Ba4P2O in Cmce, #64, (110) facet, top layer Ba, then Ba and P; r2SCAN+rVV10; mean tensile surface stress (τ11 + τ22)/2: 0.5 N/m
lacunar spinel GaTi4S8, (100) facet, top layer 2 S, then 2 S and 2 Ti; DFT (r2SCAN); mean tensile surface stress (τ11 + τ22)/2: 1.1 N/m
ScRh3Ga2 in P-3m1, (0001) surface, ending in half a plane of Rh over Ga; DFT (r2SCAN); mean tensile surface stress (τ11 + τ22)/2: 1.0 N/m
Na3Fe(CO3)(PO4) in P2_1/m, #11, (100) facet, top layer O, then O and NaFeO2; r2SCAN+U; mean tensile surface stress (τ11 + τ22)/2: 0.1 N/m